Simulation summary

Sr₄Cu₂N [I4/mmm] was studied in PBEsol, where its heat of formation equals -0.13 eV/atom.

Na2SiN2 [C2/m] was studied in RPA@r2SCAN, where its heat of formation equals -0.21 eV/atom.

Pb₂ZnI₆ [P3̄1m] was studied in rev-vdW-DF2, where its heat of formation equals -0.93 eV/atom.

Within r²SCAN, BaNiBiO₆ [P312] is found to have a heat of formation of -1.26 eV/atom.

Within r2SCAN+D3(BJ), Rh2PdSn [I4/mmm] is found to have a heat of formation of -0.32 eV/atom.

Within rVV10, BiP3S6 [P21/m] is found to have a heat of formation of -0.19 eV/atom.

Mg₂CdSc₆In₃ [C2/m] was studied in AM05 (remark: doubtful: it includes the strain energy of another functional's geometry), where its heat of formation equals -0.34 eV/atom.

Sr₂Fe₂OS₂F₂ [I4/mmm] was studied in HSE06, where its heat of formation equals -2.42 eV/atom.